When a (010)-oriented ordered GeSe0.5Te0.5 surface (Cm) (d_slab = 10.1 Å) is calculated with HSE06, the VBM depth below vacuum is 5.13 eV. When a (001)-oriented AgF4Pd surface (P2_1/c) (d_slab = 11.2 Å) is calculated with HISS+SOC, the VBM depth below vacuum is 8.32 eV. When a (110)-oriented ordered LiBr0.5I0.5 surface (I-42d) (d_slab = 8.6 Å) is calculated with PBEsol, the VBM depth below vacuum is 6.73 eV. When the (101) surface of tetragonal scheelite BiVO4 (I41/a) (14.0 Å film) is calculated with r2SCAN, the VBM depth below vacuum is 6.29 eV. We ran PBEsol on a (100)-oriented Cd4MnS4Se surface (I-4) (d_slab = 18.3 Å) and found that its VBM depth below vacuum is 5.23 eV. When a (100)-oriented Fe2Se2Tl surface (I4/mmm) (d_slab = 3.6 Å) is calculated with HSE06 (remark: doubtful), the VBM depth below vacuum is 3.66 eV. When a (010)-oriented ordered Mg0.5Hg0.5S surface (Cm) (d_slab = 3.8 Å) is calculated with r2SCAN, the VBM depth below vacuum is 6.20 eV. When a (010)-oriented CaHfLa2O6 surface (P2_1/c) (d_slab = 11.9 Å) is calculated with HISS+SOC, the VBM depth below vacuum is 6.75 eV.